Computed values

[DFT (PBE)] Al2Ga2P3As (space group Cm, No. 8): Ga4P3As–Al4P3As mixing energy (Cm endmembers as reference) = 6.193 meV/atom